DFT results

Compound; Symmetry; Method; Atomic volume [Å3/atom]
rubidium sodium copper oxide Rb4NaCuO3; No. 12; r2SCAN+rVV10; 24.0
beta-Fe2Mo3O12; -; r2SCANh; 16.4
ordered Hf0.5Zr0.5Ni; No. 38; r²SCAN; 16.3
Li3PtCu5Sn3 intermetallic; No. 36; r²SCAN; 15.3
potassium copper hafnium telluride K2Cu2HfTe4; No. 21; r²SCAN; 30.6
Ti2NbAl3 intermetallic; No. 65; r²SCAN; 16.2
BaCuGa intermetallic; No. 198; r²SCAN; 25.6
ordered Hf0.75Zr0.25O2; No. 111; r²SCAN; 11.1
Au2Hg intermetallic; No. 63; r2SCAN+D4; 19.9
cesium yttrium gold oxide CsY2AuO4; No. 164; r²SCAN; 17.5
BaLaPd4GeSi3; No. 123; r²SCAN; 19.9
calcium platinum telluride CaPtTe; No. 216; r²SCAN; 24.4